r²SCAN gives In₂Ni₄LaCa₂ (C2/m, No. 12) a 5s orbital population per In atom (occupied states) of 1.4, a normalized first moment of the occupied In 5s projected density of states about EF of -6.10 eV, a 5p orbital population per In atom (occupied states) of 2.7 and a normalized first moment of the occupied In 5p projected density of states about EF of -2.41 eV.
r²SCAN gives AgRbSO₄ (P31c, No. 159) a 4p orbital population per Rb atom (occupied states) of 6.0, a band center ε_4p − E_VBM of occupied Rb states of -9.08 eV, a 4d orbital population per Ag atom (occupied states) of 9.9, a band center ε_4d − E_VBM of occupied Ag states of -1.20 eV, a 3p orbital population per S atom (occupied states) of 1.2 and a band center ε_3p − E_VBM of occupied S states of -6.65 eV.
r²SCAN gives NiTeS (Pmn2₁, No. 31) a 3d orbital population per Ni atom (occupied states) of 8.7, a band center ε_3d − E_VBM of occupied Ni states of -2.81 eV, a 5s orbital population per Te atom (occupied states) of 1.9, a band center ε_5s − E_VBM of occupied Te states of -12.17 eV, a 5p orbital population per Te atom (occupied states) of 4.1 and a band center ε_5p − E_VBM of occupied Te states of -4.21 eV.
r²SCAN predicts that CaRuIn4 (Pmma) has a 4d orbital population per Ru atom (occupied states) of 7.6, a normalized first moment of the occupied Ru 4d projected density of states about EF of -1.70 eV, a 5s orbital population per In atom (occupied states) of 1.1, a normalized first moment of the occupied In 5s projected density of states about EF of -5.45 eV, a 5p orbital population per In atom (occupied states) of 2.1 and a normalized first moment of the occupied In 5p projected density of states about EF of -2.84 eV.
r²SCAN predicts that Sc2ZrFe4Ge4 (Immm) has a 4s orbital population per Ge atom (occupied states) of 1.4, a normalized first moment of the occupied Ge 4s projected density of states about EF of -9.40 eV, a 4p orbital population per Ge atom (occupied states) of 3.3 and a normalized first moment of the occupied Ge 4p projected density of states about EF of -3.40 eV.
r²SCAN predicts that Ag₆RhBa₈ (R3̄, No. 148) has a 5p orbital population per Ba atom (occupied states) of 6.0, a normalized first moment of the occupied Ba 5p projected density of states about EF of -14.30 eV, a 4d orbital population per Rh atom (occupied states) of 9.1, a normalized first moment of the occupied Rh 4d projected density of states about EF of -1.76 eV, a 4d orbital population per Ag atom (occupied states) of 9.9 and a normalized first moment of the occupied Ag 4d projected density of states about EF of -4.92 eV.
r²SCAN+rVV10 predicts that CsNa2Bi (P-3m1) has a 5p orbital population per Cs atom (occupied states) of 6.0, a band center ε_5p − E_VBM of occupied Cs states of -9.94 eV, a 6s orbital population per Bi atom (occupied states) of 1.8, a band center ε_6s − E_VBM of occupied Bi states of -9.25 eV, a 6p orbital population per Bi atom (occupied states) of 4.7 and a band center ε_6p − E_VBM of occupied Bi states of -0.68 eV.
r²SCAN gives In₂Ca₃Ge₃ (Cmcm, No. 63) a 5s orbital population per In atom (occupied states) of 1.2, a normalized first moment of the occupied In 5s projected density of states about EF of -6.23 eV, a 5p orbital population per In atom (occupied states) of 2.2, a normalized first moment of the occupied In 5p projected density of states about EF of -3.82 eV, a 4s orbital population per Ge atom (occupied states) of 1.6 and a normalized first moment of the occupied Ge 4s projected density of states about EF of -8.22 eV.
r²SCAN+rVV10 gives C₄H₅ON₂I (P1̄, No. 2) a 2p orbital population per N atom (occupied states) of 3.8, a band center ε_2p − E_VBM of occupied N states of -4.61 eV, a 5p orbital population per I atom (occupied states) of 4.9 and a band center ε_5p − E_VBM of occupied I states of -2.09 eV.
r²SCAN+U+rVV10 predicts that MoNaCs₂Br₆ (Fm3̄m, No. 225) has a 5p orbital population per Cs atom (occupied states) of 6.0, a band center ε_5p − E_VBM of occupied Cs states of -6.74 eV, a 4d orbital population per Mo atom (occupied states) of 4.6, a band center ε_4d − E_VBM of occupied Mo states of -2.47 eV, a 4p orbital population per Br atom (occupied states) of 5.6 and a band center ε_4p − E_VBM of occupied Br states of -1.58 eV.
r²SCAN gives Pt₈Ba₂Ge (Amm2, No. 38) a 5p orbital population per Ba atom (occupied states) of 6.0, a normalized first moment of the occupied Ba 5p projected density of states about EF of -12.58 eV, a 5d orbital population per Pt atom (occupied states) of 9.1, a normalized first moment of the occupied Pt 5d projected density of states about EF of -2.86 eV, a 4s orbital population per Ge atom (occupied states) of 1.5 and a normalized first moment of the occupied Ge 4s projected density of states about EF of -9.29 eV.
r²SCAN+U predicts that Mn₂EuCa₃O₈ (P4mm, No. 99) has a 5d orbital population per Eu atom (occupied states) of 1.1, a normalized first moment of the occupied Eu 5d projected density of states about EF of -3.96 eV, a 4f orbital population per Eu atom (occupied states) of 6.4, a normalized first moment of the occupied Eu 4f projected density of states about EF of -0.82 eV, a 3d orbital population per Mn atom (occupied states) of 4.9 and a normalized first moment of the occupied Mn 3d projected density of states about EF of -4.98 eV.
r²SCAN gives AlZn₆Mg₅ (Immm, No. 71) a 3d orbital population per Zn atom (occupied states) of 10, a normalized first moment of the occupied Zn 3d projected density of states about EF of -7.81 eV, a 3p orbital population per Al atom (occupied states) of 3.5 and a normalized first moment of the occupied Al 3p projected density of states about EF of -4.00 eV.
r²SCAN predicts that CuRh₃La₂As₄ (P4̄m2, No. 115) has a 3d orbital population per Cu atom (occupied states) of 9.7, a normalized first moment of the occupied Cu 3d projected density of states about EF of -3.22 eV, a 4s orbital population per As atom (occupied states) of 1.5, a normalized first moment of the occupied As 4s projected density of states about EF of -11.75 eV, a 4p orbital population per As atom (occupied states) of 3.5 and a normalized first moment of the occupied As 4p projected density of states about EF of -4.03 eV.
r²SCAN predicts that W₂Ba₄LiN₇ (P2/c, No. 13) has a 5p orbital population per Ba atom (occupied states) of 6.0, a band center ε_5p − E_VBM of occupied Ba states of -11.99 eV, a 5d orbital population per W atom (occupied states) of 3.8, a band center ε_5d − E_VBM of occupied W states of -3.25 eV, a 2p orbital population per N atom (occupied states) of 4.4 and a band center ε_2p − E_VBM of occupied N states of -1.85 eV.
r²SCAN predicts that Ga₃Pd₄Ca₂Si (P4̄m2, No. 115) has a 4d orbital population per Pd atom (occupied states) of 9.3, a normalized first moment of the occupied Pd 4d projected density of states about EF of -3.69 eV, a 4s orbital population per Ga atom (occupied states) of 1.3, a normalized first moment of the occupied Ga 4s projected density of states about EF of -6.62 eV, a 4p orbital population per Ga atom (occupied states) of 2.3 and a normalized first moment of the occupied Ga 4p projected density of states about EF of -2.95 eV.
r²SCAN+U predicts that CaGe₂VO₇ (C2, No. 5) has a 4s orbital population per Ge atom (occupied states) of 0.5, a band center ε_4s − E_VBM of occupied Ge states of -8.15 eV, a 4p orbital population per Ge atom (occupied states) of 0.9, a band center ε_4p − E_VBM of occupied Ge states of -5.06 eV, a 3d orbital population per V atom (occupied states) of 2.9 and a band center ε_3d − E_VBM of occupied V states of -3.32 eV.
r²SCAN gives U₄As₃N₄ (Amm2, No. 38) a 6d orbital population per U atom (occupied states) of 2.0, a normalized first moment of the occupied U 6d projected density of states about EF of -4.09 eV, a 5f orbital population per U atom (occupied states) of 2.8, a normalized first moment of the occupied U 5f projected density of states about EF of -1.45 eV, a 4s orbital population per As atom (occupied states) of 1.5 and a normalized first moment of the occupied As 4s projected density of states about EF of -10.76 eV.
r²SCAN gives Y₃La₂N₄ (C2/m, No. 12) a 5d orbital population per La atom (occupied states) of 1.8, a normalized first moment of the occupied La 5d projected density of states about EF of -2.41 eV, a 4f orbital population per La atom (occupied states) of 0.2, a normalized first moment of the occupied La 4f projected density of states about EF of -2.28 eV, a 4d orbital population per Y atom (occupied states) of 1.5 and a normalized first moment of the occupied Y 4d projected density of states about EF of -2.95 eV.
r²SCAN+rVV10 predicts that C₁₂H₁₄Cl₂I₄N₂Pb (P2₁/c, No. 14) has a 6p orbital population per Pb atom (occupied states) of 1.6, a band center ε_6p − E_VBM of occupied Pb states of -3.22 eV, a 2p orbital population per C atom (occupied states) of 2.8, a band center ε_2p − E_VBM of occupied C states of -5.43 eV, a 5p orbital population per I atom (occupied states) of 5.5 and a band center ε_5p − E_VBM of occupied I states of -1.31 eV.
r²SCAN+U gives Fe₂LaSrO₆ (R32, No. 155) a 5d orbital population per La atom (occupied states) of 1.1, a normalized first moment of the occupied La 5d projected density of states about EF of -3.58 eV, a 4f orbital population per La atom (occupied states) of 0.2, a normalized first moment of the occupied La 4f projected density of states about EF of -2.72 eV, a 3d orbital population per Fe atom (occupied states) of 5.6 and a normalized first moment of the occupied Fe 3d projected density of states about EF of -6.51 eV.
r²SCAN gives Zr2TiNi2Pd2As4 (Pm) a 4d orbital population per Pd atom (occupied states) of 9.1, a normalized first moment of the occupied Pd 4d projected density of states about EF of -4.05 eV, a 4s orbital population per As atom (occupied states) of 1.6, a normalized first moment of the occupied As 4s projected density of states about EF of -12.15 eV, a 4p orbital population per As atom (occupied states) of 3.8 and a normalized first moment of the occupied As 4p projected density of states about EF of -4.28 eV.
r²SCAN gives Cr₂HoSi₂ (I4/mmm, No. 139) a 5d orbital population per Ho atom (occupied states) of 2.3, a normalized first moment of the occupied Ho 5d projected density of states about EF of -2.51 eV, a 3d orbital population per Cr atom (occupied states) of 5.0, a normalized first moment of the occupied Cr 3d projected density of states about EF of -2.00 eV, a 3p orbital population per Si atom (occupied states) of 3.1 and a normalized first moment of the occupied Si 3p projected density of states about EF of -3.09 eV.
r²SCAN predicts that AgAu6Al2 (Amm2) has a 4d orbital population per Ag atom (occupied states) of 9.9, a normalized first moment of the occupied Ag 4d projected density of states about EF of -4.37 eV, a 5d orbital population per Au atom (occupied states) of 9.7, a normalized first moment of the occupied Au 5d projected density of states about EF of -4.86 eV, a 3p orbital population per Al atom (occupied states) of 2.4 and a normalized first moment of the occupied Al 3p projected density of states about EF of -4.45 eV.
r²SCAN predicts that PdNi₃TiZrHfAs₄ (Pm, No. 6) has a 5d orbital population per Hf atom (occupied states) of 3.2, a normalized first moment of the occupied Hf 5d projected density of states about EF of -3.28 eV, a 4d orbital population per Zr atom (occupied states) of 3.1, a normalized first moment of the occupied Zr 4d projected density of states about EF of -3.02 eV, a 3d orbital population per Ti atom (occupied states) of 3.0 and a normalized first moment of the occupied Ti 3d projected density of states about EF of -2.36 eV.
r²SCAN+rVV10 predicts that Ag2InGaTe4 (I-4) has a 4d orbital population per Ag atom (occupied states) of 9.9, a band center ε_4d − E_VBM of occupied Ag states of -3.91 eV, a 5s orbital population per In atom (occupied states) of 1.1, a band center ε_5s − E_VBM of occupied In states of -6.24 eV, a 5p orbital population per In atom (occupied states) of 1.7 and a 4s orbital population per Ga atom (occupied states) of 1.2.
r²SCAN+rVV10 gives KAg2RuBr8 (P-1) a 3p orbital population per K atom (occupied states) of 6.0, a normalized first moment of the occupied K 3p projected density of states about EF of -12.55 eV, a 4d orbital population per Ag atom (occupied states) of 9.8, a normalized first moment of the occupied Ag 4d projected density of states about EF of -2.98 eV, a 4d orbital population per Ru atom (occupied states) of 6.6 and a normalized first moment of the occupied Ru 4d projected density of states about EF of -2.94 eV.
r²SCAN predicts that LaPdPtIn2 (P4/nmm) has a 5d orbital population per Pt atom (occupied states) of 9.0, a normalized first moment of the occupied Pt 5d projected density of states about EF of -3.20 eV, a 5s orbital population per In atom (occupied states) of 1.2, a normalized first moment of the occupied In 5s projected density of states about EF of -5.87 eV, a 5p orbital population per In atom (occupied states) of 2.1 and a normalized first moment of the occupied In 5p projected density of states about EF of -2.70 eV.
r²SCAN predicts that LaCaNS (R3m, No. 160) has a 3p orbital population per S atom (occupied states) of 5.0 and a band center ε_3p − E_VBM of occupied S states of -1.82 eV.
r²SCAN gives V2Cr3Si3 (Ibam) a 3d orbital population per V atom (occupied states) of 4.1, a normalized first moment of the occupied V 3d projected density of states about EF of -1.94 eV, a 3d orbital population per Cr atom (occupied states) of 5.2, a normalized first moment of the occupied Cr 3d projected density of states about EF of -2.38 eV, a 3p orbital population per Si atom (occupied states) of 3.0 and a normalized first moment of the occupied Si 3p projected density of states about EF of -4.05 eV.
r²SCAN predicts that Pt₅Fe₃ (Cmmm, No. 65) has a 3d orbital population per Fe atom (occupied states) of 6.4, a normalized first moment of the occupied Fe 3d projected density of states about EF of -3.65 eV, a 5d orbital population per Pt atom (occupied states) of 9.0 and a normalized first moment of the occupied Pt 5d projected density of states about EF of -3.69 eV.
r²SCAN gives YGdO₃ (Pnma, No. 62) a 2p orbital population per O atom (occupied states) of 4.9 and a band center ε_2p − E_VBM of occupied O states of -1.66 eV.